Computed values

TaVN2 [P3m1, no. 156] was studied in PET-OMat-S (machine-learned potential) (remark: doubtful: it relaxed to a cell whose proportions differ from the given one's by over 8%), where its elastic constant C44 equals 22.65 GPa, its Poisson's ratio (Hill average) equals 0.435, its longitudinal speed of sound in a polycrystal equals 5.409 km/s, its transverse speed of sound in a polycrystal equals 1.838 km/s and its elastic Debye temperature equals 271.1 K. Within MACE-MPA-0 (machine-learned potential), W4AlC3 [P63/mmc, no. 194] is found to have an elastic constant C44 of 125.7 GPa, a Poisson's ratio (Hill average) of 0.329, a longitudinal speed of sound in a polycrystal of 5.410 km/s, a transverse speed of sound in a polycrystal of 2.734 km/s and an elastic Debye temperature of 401.6 K. Within EAM (force field), MoWNi [P3m1, no. 156] is found to have an elastic constant C44 of 41.00 GPa, a Poisson's ratio (Hill average) of 0.355, a longitudinal speed of sound in a polycrystal of 3.827 km/s, a transverse speed of sound in a polycrystal of 1.814 km/s and an elastic Debye temperature of 243.6 K. Within GFN1-xTB (tight binding), GeSi5 [P3m1] is found to have an elastic constant C44 of 39.21 GPa, a Poisson's ratio (Hill average) of 0.274, a Vickers hardness (empirical estimate) of 6.678 GPa, a longitudinal speed of sound in a polycrystal of 7.332 km/s, a transverse speed of sound in a polycrystal of 4.092 km/s and an elastic Debye temperature of 481.7 K. Within optB88-vdW, Ge3S2Se [P-3m1, no. 164] is found to have an elastic constant C44 of 62.36 GPa, a Poisson's ratio (Hill average) of 0.206, a longitudinal speed of sound in a polycrystal of 5.131 km/s, a transverse speed of sound in a polycrystal of 3.124 km/s and an elastic Debye temperature of 370.6 K. WMoN2 [P-3m1, no. 164] was studied in SevenNet-l3i5 (machine-learned potential), where its elastic constant C44 equals 108.8 GPa, its Poisson's ratio (Hill average) equals 0.330, its longitudinal speed of sound in a polycrystal equals 6.251 km/s, its transverse speed of sound in a polycrystal equals 3.149 km/s and its elastic Debye temperature equals 483.2 K. NaLiTa2O6 [R3, no. 146] was studied in MACE-MPA-0 (machine-learned potential), where its elastic constant C44 equals 65.39 GPa, its Poisson's ratio (Hill average) equals 0.222, its longitudinal speed of sound in a polycrystal equals 5.348 km/s, its transverse speed of sound in a polycrystal equals 3.197 km/s and its elastic Debye temperature equals 463.8 K. Ga4Sb3Bi [P-4m2, no. 115] was studied in DFT-PBE (remark: doubtful), where its elastic constant C44 equals 19.75 GPa, its Poisson's ratio (Hill average) equals 0.293, its longitudinal speed of sound in a polycrystal equals 3.486 km/s, its transverse speed of sound in a polycrystal equals 1.885 km/s and its elastic Debye temperature equals 199.5 K. ZnCuTe2 [P4/mmm, no. 123] was studied in MACE-MPA-0 (machine-learned potential), where its elastic constant C44 equals 16.76 GPa, its highest zone-centre vibration of the computed cell equals 133.7 cm⁻¹, its Poisson's ratio (Hill average) equals 0.322, its longitudinal speed of sound in a polycrystal equals 3.424 km/s, its transverse speed of sound in a polycrystal equals 1.755 km/s and its elastic Debye temperature equals 208.2 K. Within MACE-MPA-0 (machine-learned potential), Ga5AlAs5Sb [P3m1, no. 156] is found to have an elastic constant C44 of 24.78 GPa, a Poisson's ratio (Hill average) of 0.293, a Vickers hardness (empirical estimate) of 4.494 GPa, a longitudinal speed of sound in a polycrystal of 4.558 km/s, a transverse speed of sound in a polycrystal of 2.465 km/s and an elastic Debye temperature of 281.5 K. Within PET-OMAD-S (machine-learned potential), NbAs [I41md] is found to have an elastic constant C44 of 76.39 GPa. In the lab, unstrained La2O3 (P-3m1) shows a Debye temperature of 433 K. La2O3 [P-3m1, no. 164] (constrained to the Gd2O3 lattice) was studied in CHGNet 0.3.0 (machine-learned potential), where its elastic constant C44 equals 63.85 GPa, its Poisson's ratio (Hill average) equals 0.391, its longitudinal speed of sound in a polycrystal equals 5.840 km/s, its transverse speed of sound in a polycrystal equals 2.476 km/s and its elastic Debye temperature equals 341.7 K.